{"formula": "SrCa2Sc6O12", "sg": "P-3", "xc": "r2SCAN shifted to the HSE06 gap", "refractive index perpendicular to the c axis at 589 nm": 2.00, "index of refraction along c at a wavelength of 589 nm": 2.04}
{"formula": "Al₂Sr₂Ge₂P", "sg": "No. 12", "xc": "DFT-r2SCAN", "average QTAIM atomic volume of Sr [Å^3]": 20.1, "average QTAIM atomic volume of Al [Å^3]": 9.2, "average QTAIM atomic volume of Ge [Å^3]": 38.9, "average QTAIM atomic volume of P [Å^3]": 33.7}